{"formula": "In2O3 in the amorphous state", "case": "O vacancy holding one H (charge 0; as H on metal; the missing O was bonded to 4 In; nearest metals In at 2.4 Å, In at 2.5 Å, In at 2.5 Å, In at 2.5 Å and In at 2.6 Å)", "xc": "r2SCAN", "remark": "not checked against measurements; a learned potential made the glass; it may ionize in a larger cell; this form is never the stable one in HSE06", "standard deviation of the complete electron paramagnetic resonance line shape from hyperfine coupling to indium, gallium and hydrogen nuclei [mT]": 341.0, "rms width of the whole ESR spectrum from In, Ga and H hyperfine coupling with the dominant nucleus omitted [mT]": 55.5, "spin participation ratio (as a fraction of a cell of about 180 atoms)": 0.048}
{"formula": "hexagonal AlN", "sg": "P6_3mc", "case": "(10-10) cleavage with S replacing N atoms at the fracture plane, wurtzite, 1.62 S atoms/nm² (1 per 4 primitive surface cells), charge-neutral supercell, cleaved across an interlayer spacing of 1.79 Å, both faces terminated by Al and N", "xc": "PBEsol on rescaled r²SCAN geometries", "remark": "not checked against measurements", "change in unrelaxed cleavage energy per S atom with respect to the pristine crystal [eV]": -3.50, "peak cohesive stress in unrelaxed cleavage, approximated by the stress at r2SCAN's peak-stress opening [GPa]": 37.8, "relative shift of the maximum traction from the pure-crystal value, estimated at the opening of maximum traction in r2SCAN [%]": -10.3}